Ca5ScAg6 in Cmmm; r2SCAN meta-GGA; nearest-neighbour Sc–Ag distance: 2.96 angstrom; nearest-neighbour Ca–Ag distance: 3.07 angstrom
Hf4RhIr3 in I4/mmm; r2SCAN meta-GGA; unscreened plasma energy of the conduction electrons: 4.93 eV; minimum unscreened ħω_p over polarizations: 4.09 eV; energy of the lowest plasmon mode: 15.80 eV; plasmonic quality factor −ε_1/ε_2 at 633 nm: 0.26; solar absorptance of an opaque sample: 40 %; visible light transmittance of a 10 nm film: 40 %